crystal  symmetry  case  method  remark  result  measured
BaFe₂P₂  I4/mmm  at 2.5 GPa  PBEsol  -  density of states within about 0.2 eV of the Fermi level 0.502 states/eV per atom  -
TaMoS2Se2  -  sheet  r²SCAN  -  density of states within about 0.2 eV of the Fermi level 0.420 states/eV per atom  -
TiMoSe₂Te₂  P3m1  same cell size and shape as WMoSe₂Te₂  PBEsol  -  density of states within about 0.2 eV of the Fermi level 0.373 states/eV per atom  -
MnP-type iron monophosphide  -  (001) in-plane biaxial strain of -1%  PBEsol  not the ground state  density of states within about 0.2 eV of the Fermi level 0.429 states/eV per atom; spin polarisation near the Fermi level -34.59 %; largest spin moment on one atom 0.353 μB; energy relative to the unstrained cell 2.890 meV/atom; mean in-plane stress, positive in tension -4.411 GPa  unstrained FeP (MnP type, Pnma): ordered moment 0.41 μB (for Fe, double-helix order)